Simulation summary

compound & system & functional & remark & ΔH(298 K) relative to separated reactants [kJ mol⁻¹] \\
\hline
ZrHF₃···Al(CH₃)₂F product complex formed by gas-phase ligand exchange between ZrF₄ and AlH(CH₃)₂ & S = 0 & PBE0-D3(BJ)//ωB97X-D3(BJ) & not checked against measurements & -109.4 \\
intermediate of the gas-phase ligand exchange Rh(CH2CHCHCH2)Cp + Al(CH3)3 → Rh(CH2CHCHCH2)(CH3) + Al(CH3)2Cp & 2S+1 = 1, both reactant-side and product-side bonds present & r2SCAN-D4//ωB97X-D3(BJ) & not checked against measurements & 17.6 \\